Zr3Ti2Pt3 (P63/mcm), neutral Zr interstitial, 32-atom cell by DFT-PBEsol -> D(E) averaged from about 0.4 eV below to about 0.4 eV above E_F 1.045 states/eV per atom
Sc2IrCrO8 (Cmmm), neutral V_O defect (next to 1 Cr and 2 Sc), 24-atom simulation cell by DFT-HSE06 -> D(E) averaged from about 0.4 eV below to about 0.4 eV above E_F 0.144 states/eV per atom, near-E_F spin polarization -50.95 %, total magnetic moment per cell 6 μB, max. atomic spin moment m_s 1.796 μB
Nb3Mo2 (I4/mmm) by DFT-HSE06 -> D(E) averaged from about 0.4 eV below to about 0.4 eV above E_F 0.683 states/eV per atom
ordered Hf0.8Zr0.2S1.6Te0.4 (P3m1), neutral V_S defect (site 4 of 8), 45-atom simulation cell by rev-vdW-DF2 -> D(E) averaged from about 0.4 eV below to about 0.4 eV above E_F 0.329 states/eV per atom
Nb3AlC (Cmcm), neutral Al_Nb defect (15-fold site), 30-atom simulation cell by DFT-PBEsol -> D(E) averaged from about 0.4 eV below to about 0.4 eV above E_F 0.477 states/eV per atom
SrPdSb (P63/mmc), neutral Sr_Sb defect, 24-atom simulation cell by DFT-HSE06 (remark: doubtful) -> D(E) averaged from about 0.4 eV below to about 0.4 eV above E_F 0.304 states/eV per atom
Al3InSbTe3 (Immm) by DFT-r2SCAN -> D(E) averaged from about 0.4 eV below to about 0.4 eV above E_F 0.322 states/eV per atom, mixing enthalpy with respect to I4/mmm In4SbTe3 and I4/mmm Al4SbTe3 19.85 meV atom⁻¹
YScPt2 (P21/m), Ta_Y defect, on 1 of 8 sublattice sites by DFT-r2SCAN -> D(E) averaged from about 0.4 eV below to about 0.4 eV above E_F 0.487 states/eV per atom
Mg4ZrNb3N8 (R-3m), neutral N interstitial, 32-atom cell by r2SCAN+SOC -> D(E) averaged from about 0.4 eV below to about 0.4 eV above E_F 0.259 states/eV per atom
Fe2Pd5Au (Pbam), neutral Au_Pd defect (site 3 of 3), 32-atom simulation cell by DFT-r2SCAN -> D(E) averaged from about 0.4 eV below to about 0.4 eV above E_F 0.729 states/eV per atom, near-E_F spin polarization -59.72 %, total magnetic moment per cell 33.55 μB, max. atomic spin moment m_s 3.488 μB
MgNiP (P4/nmm) by rev-vdW-DF2 -> D(E) averaged from about 0.4 eV below to about 0.4 eV above E_F 0.540 states/eV per atom
La2InGe2 (P4/mbm), Zr_La defect, doped with 25% zirconium by HLE17 -> D(E) averaged from about 0.4 eV below to about 0.4 eV above E_F 1.272 states/eV per atom